First-principles data

r2SCAN run on intermetallic TiV2Al4 in I4/mmm, no. 139 finished: ρλ product along the least favorable axis = 35.7 ×10⁻¹⁶ Ω m²
r2SCAN run on lanthanum palladium phosphide La2Pd3P4 in P-4m2, no. 115 finished: ρλ product along the least favorable axis = 44.8 ×10⁻¹⁶ Ω m²
r2SCAN run on CaCuZn6 in P4/mmm finished: ρλ product along the least favorable axis = 13.4 ×10⁻¹⁶ Ω m²
r2SCAN run on intermetallic FePd3Cu2 in Cmmm, no. 65 finished: ρλ product along the least favorable axis = 19.0 ×10⁻¹⁶ Ω m², transport spin polarisation = 76 %
r2SCAN run on MgAu10 in C2/m finished: ρλ product along the least favorable axis = 12.4 ×10⁻¹⁶ Ω m²
r2SCAN run on intermetallic Sc2Mg3Pt4 in C2/m, no. 12 finished: ρλ product along the least favorable axis = 28.3 ×10⁻¹⁶ Ω m²
r2SCAN run on intermetallic Sr2InSn in P21/m, no. 11 finished: ρλ product along the least favorable axis = 132 ×10⁻¹⁶ Ω m²
r2SCAN run on intermetallic CoPd2 in I4/mmm, no. 139 finished: ρλ product along the least favorable axis = 12.1 ×10⁻¹⁶ Ω m², transport spin polarisation = 32 %